Calculated properties

[harmonic transition-state theory on RPBE//rev-vdW-DF2] reaction Ti(CH3CH(CH2)CH3)CpCl2* → Ti(CH3C(CH2)CH3)CpCl2* + H* on Al-terminated Al3Ti(110) (remark: an adsorbate's ring lies on the surface, and has nearly left its metal; the barrier may be too low, as DFT didn't follow the whole path): log10 of the forward rate constant in s⁻¹ (200 °C) = 6.4, log10 of the forward rate constant in s⁻¹ (300 °C) = 7.5, log10 of the forward rate constant in s⁻¹ (400 °C) = 8.3
[r2SCAN+rVV10] lanthanum- and scandium-doped Pca2_1 ZrO₂ with the two dopants on 6.25% and 6.25% of the cation sites respectively and 3.12% of the O sites vacant for charge compensation, zero stress, one Zr₂₈La₂Sc₂O₆₂ SQS supercell, coherent switching path through the t-phase (remark: not checked against measurements; a more distorted form of the stress-free polar phase is lower; the tetragonal structure is distorted; the reversed state isn't stable): barrier to reach the tetragonal phase = 24.1 meV per formula unit
[GGA-PBEsol] (101̄0) face of GaN whose topmost Ga atoms each carry one NH₂ and whose topmost N atoms each carry one H, band of the N-H stretch of weakly hydrogen-bonded NH bonded to three Ga (one mode per cell) at the reacting site before the step N-H* + SiMe3(NMe2) → N-SiMe3* + HNMe2, 1.0 nm² surface cell (remark: not checked against measurements): infrared intensity (per cell, field normal to the surface) = 13 km/mol
[r2SCAN+rVV10] Pca2_1 Hf₀.₅Zr₀.₅O₂ (010) slab in vacuum (6 cation layers), polar axis c, Hf and Zr in alternate planes, 2×1 cell, bare, doped with 2 Y for Hf and 1 O vacancy per 53 Å² cell, dopants in the second cation layer (remark: not checked against measurements; includes a move of the O vacancy to the surface): mean effective coordination number of Y = 6.75, mean bond length of Y = 2.298 Å, mean Bader charge of Y = 2.25 e, shortest distance from Y to Y = 3.67 Å, shortest distance from Y to O vacancy = 3.85 Å, mean change in the bond vectors far from the dopants = 0.12 Å
[HSE] beta-CSi, aluminum substituting for silicon, μ_tot(q = 0) = 1 μB, μ_tot(q = -1) = 0 μB (remark: such energies were too low in their lab check): vertical emission energy if radiative (electron capture at charge 0) = 1.74 eV, vertical photoionization energy (hole release from charge 0) = 0.49 eV
[optB86b-vdW] bilayer In₂S₃ in the α-In₂Se₃ structure, fourfold sides pointing away from the interface, on the sliding path from AbBcA BaCcB to AbBcA CbAaC stacking, εxx = εyy = +2%, atomic planes listed from the bottom, A/B/C for anions and a/b/c for cations (remark: the same calculation in r2SCAN+rVV10 missed its lab check): width of a shear domain wall (Frenkel-Kontorova model) = 2.96 nm
[G0W0@ωB97X-D3(BJ)//ωB97X-D3(BJ)] gaseous SnH2(OMe)2, name: dihydridodimethoxotin (remark: not checked against measurements): binding energy of occupied level 8 (counted from the highest, with levels of like energy grouped) = 15.6 eV, binding energy of occupied level 9 (counted from the highest, with levels of like energy grouped) = 15.6 eV, binding energy of occupied level 10 (counted from the highest, with levels of like energy grouped) = 17.7 eV, binding energy of occupied level 11 (counted from the highest, with levels of like energy grouped) = 22.0 eV, binding energy of occupied level 12 (counted from the highest, with levels of like energy grouped) = 30.1 eV
[LAK on r2SCAN geometries] a-GaZnO (Ga:Zn = 2:1), Zn atom (bonded to 4 O and 1 H; to 5 O without the defect; 1.92 Å from the defect) at an O vacancy holding two H (charge +2; as one H on metal and a hydroxyl; the missing O was bonded to 2 Ga and 1 Zn; nearest metals Ga at 1.7 Å, Zn at 2.0 Å, Ga at 2.5 Å, Zn at 2.9 Å and Ga at 3.1 Å) (remark: such values missed their lab check; a learned potential made the glass; includes a lasting rearrangement of the glass): quadrupole coupling C_Q of ⁶⁷Zn = 23.0 MHz
[transition-state theory on rev-vdW-DF2//r2SCAN+rVV10] hydroxylated monoclinic-phase HfO₂(1̄11) slab with 2.3 on-top OH, 2.3 bridging OH and 2.3 H₂O per nm², reaction O-H* + ZnEt2 → O-ZnEt* + C2H6 (first ligand exchange), 1.31 nm² supercell (remark: r2SCAN+rVV10 missed its lab check on barriers; other bonds change too): log10 of the rate constant of crossing the barrier in s⁻¹ (from the adsorbed state, 100 °C) = 7.8, log10 of the rate constant of crossing the barrier in s⁻¹ (from the adsorbed state, 200 °C) = 9.0, log10 of the rate constant of crossing the barrier in s⁻¹ (from the adsorbed state, 300 °C) = 9.9, log10 of the rate constant of crossing the barrier in s⁻¹ (from the adsorbed state, 400 °C) = 10.4
[r2SCAN on r2SCAN+rVV10 geometries] TiO₂ glass, one triplet O2 molecule, at the bottleneck of one simulation cell, centered 1.75 Å from the nearest atom of the unperturbed glass, shortest guest–host contact O···O 2.00 Å (remark: not checked against measurements; a learned potential made the glass; bonds of the glass change; the search can miss sites where the gas takes an electron or reacts; what the saddle joins is unconfirmed; the gas is partly an ion, which semilocal DFT favours; some of the gas's spin passes to the glass; a lower path may be missing; the top is approximate, as no saddle converged): barrier to permeation (highest point of the easiest path through the glass, relative to the free gas) = 3.83 eV, barrier to diffusion (highest point of the easiest path through the glass, relative to the lowest site) = 2.58 eV
[r²SCAN] O₃W (P2₁/c, No. 14), cadmium substituting for tungsten: unpaired electrons (charge +4) = 2, unpaired electrons (charge +3) = 1, unpaired electrons (charge +2) = 0.0, unpaired electrons (charge +1) = 1, unpaired electrons (charge 0) = 0.0, unpaired electrons (charge -4) = 0.0
[RPBE on r2SCAN geometries] HfC (Fm-3m), Ru migration by the vacancy mechanism, on C's site, paired with a vacancy of C (remark: not checked against measurements; activation energies built on it missed their lab check): migration barrier (in all three dimensions) = 2.49 eV, top of the highest hop in which the guest moves (above the lowest guest-vacancy pair) = 0.41 eV